DFT results

At the r2SCAN+rVV10 level, the reaction HfCp(NMe2)3 → Hf(C5H5)(NMe2)2* + NMe2* (HfCp(NMe2)3 = (cyclopentadienyl)tris(dimethylamido)hafnium) on bare C54-TiSi2(001) (1.57 nm² cell) (remark: this method missed its lab check on barriers; a higher saddle may lie on the way; other bonds change too; the adsorbed molecule has a nearly broken bond; the slab has a lower form) shows an E_TS − E_IS, with the adsorbed state as initial state (IS) of 0.02 eV.
According to TASK, an N dangling bond (backed by three Al) with O in place of the N near the interface of Al2O3 on Al0.25Ga0.75N(0001) (1.3 Å into the Al0.25Ga0.75N from interface 2, the N face, (000-1), of Al0.25Ga0.75N against Al2O3) (remark: one site in one model; the same calculation in HSE06 missed its lab check) has a defect transition level (+1/0) above E_V of Al0.25Ga0.75N of 0.09 eV.
At the rev-vdW-DF2 level, a vacancy of Se beside a vacancy of Se across the layer in free-standing monolayer SnSe (puckered) (remark: depends on the cell's size; not checked against measurements) shows an uncharged defect formation energy with solid selenium as the reservoir of 3.59 eV, an energy of formation when neutral, tin-rich environment of 2.22 eV and an energy of formation when neutral, selenium-rich environment of 3.59 eV.
According to BEEF-vdW on rescaled rev-vdW-DF2 geometries, one S atom filling a single Si vacancy in the uppermost plane of the Co/Si-terminated CoSi (100) facet (S relaxes off the site) (remark: the same calculation in rev-vdW-DF2 missed its lab check on pure metals) has a segregation energy relative to the equivalent site 4.4 Å below the surface (negative if this site is favored) of -2.21 eV.
According to transition-state theory on HSE06//r2SCAN+rVV10, an isolated Ru adatom on F-passivated Si(111) with one F per top-layer Si atom (remark: the same calculation in r2SCAN+rVV10 missed its lab check on barriers; it lies within the top layers, so is no ordinary adatom; may depend on the cell and k-mesh; assumes that the spin changes freely along the path; an idealized termination; the prefactor is assumed, and may be tenfold off) has a Γ_hop per path in the easiest direction at 25 °C of 4e-12 s⁻¹, a Γ_hop per path in the easiest direction at 100 °C of 3.7e-07 s⁻¹, a Γ_hop per path in the easiest direction at 250 °C of 0.18 s⁻¹ and a Γ_hop per path in the easiest direction at 400 °C of 270 s⁻¹.
At the r2SCAN+rVV10 level, AlMe2(OiPr) adsorbed on bare monoclinic HfO2(-111) (coverage 0.76 per nm², intact) shows a surface distortion energy of 0.96 eV, an adsorbate deformation energy of 1.16 eV, an interaction energy of the deformed adsorbate and surface of -5.63 eV and an E_ads,nl (nonlocal dispersion part of the adsorption energy) of -0.65 eV.
At the CCSD(T)//ωB97X-D3(BJ) level, the gas-phase dissociative electron attachment e⁻ + PEt2 → PEt + C2H5⁻ (remark: not checked against measurements) shows a thermochemical reaction threshold ΔE(0 K) of 2.99 eV.
According to r2SCAN ΔSCF, the O atom (of those within 4 Å) whose 1s level changes most at interstitial H (charge -1) in amorphous indium-gallium oxide (3:1 In:Ga) (remark: not checked against measurements; a learned potential made the glass; some sites aren't minima in HSE06; some sites include a lasting rearrangement of the glass; most sites probably have a lower form) has an O 1s ΔBE spread (1σ over 16 sites) of 0.38 eV.